1. clean tungsten (110) surface, thiophene adsorbed, 10 Pa gas pressure, 1.13 nm² cell: transition-state theory on optB88-vdW//r2SCAN+rVV10 (remark: not checked against measurements) log10 of the equilibrium fractional coverage by the intact molecule at 250 °C, ignoring reactions 0.0
2. methylated a-SiO2 representing SiOCH, with surface densities of 2.8 nm⁻² for Si-CH3 and 1.4 nm⁻² for OH, AlCl3 adsorbed, 10 Pa gas pressure, 1.45 nm² cell: transition-state theory on HSE06-D3(BJ)//r2SCAN+rVV10 (remark: not checked against measurements; one patch of a glass that a learned potential made; the slab may have a lower form) log10 of the equilibrium fractional coverage by the intact molecule at 250 °C, ignoring reactions -0.1
3. clean ruthenium (0001) surface, RuO4 adsorbed on a full inhibitor layer of CF3COOH (bound by CF3COOH → C2O2F3* + ½ H2; 6.3 per nm²), 10 Pa gas pressure, 1.57 nm² cell: transition-state theory on rev-vdW-DF2//r2SCAN+rVV10 (remark: not checked against measurements; it binds more strongly between the inhibitors; with estimated vibrations) log10 of the equilibrium fractional coverage by the intact molecule at 250 °C, ignoring reactions -10.4
4. amorphous Al2O3 with a surface F density of 7.2 nm⁻², (dimethylamino)trimethylsilane adsorbed, 10 Pa gas pressure, 1.11 nm² cell: transition-state theory on optB88-vdW//r2SCAN+rVV10 (remark: not checked against measurements; one patch of a glass that a learned potential made; the slab has a lower form) log10 of the equilibrium fractional coverage by the intact molecule at 250 °C, ignoring reactions 0.0